Computed values

silver metaborate (space group I-42d, No. 122) / r²SCAN / hole mass (in the ab plane) 3.4 m_e / hole mass (along c) 3.0 m_e
F4H2Ra (space group Fddd, No. 70) / r²SCAN / hole mass (along b) 6.5 m_e / hole mass (along c) 13 m_e / hole mass (along a) 15 m_e
OPoTh (space group P4/nmm, No. 129) / r2SCAN+rVV10 / hole mass (in the ab plane) 0.27 m_e / hole mass (along c) 1.2 m_e
Bi2MnO6Sc (space group C2/c, No. 15) / r2SCAN+U / hole mass (at 14° from [101]) 5.8 m_e / hole mass (along b) 8.8 m_e / hole mass (at 15° from [10−1]) 9.9 m_e